DFT results

[r²SCAN] TiTa2V3C3 (space group #156): calculated Eg = 0.00 eV
[DFT-LDA] Pb2Te5 (space group #12): calculated Eg = 0.46 eV
[OFR2] Fe6SiGe2 (space group #189): N(E) within ~0.2 eV of EF = 0.501 states/eV per atom, spin polarization near EF = -52.24 %, max. atomic spin moment ms = 2.365 Bohr magnetons
[DFT-LDA] LiYS2 (space group #164): calculated Eg = 1.77 eV